Simulation summary

- TaCa2CsO5 [Immm]: LDA average high-frequency dielectric constant 4.287, zero-frequency electronic refractive index (directional average) 2.071
- NiSe6IBr [P1]: vdW-DF cell volume per atom 30 Å³ per atom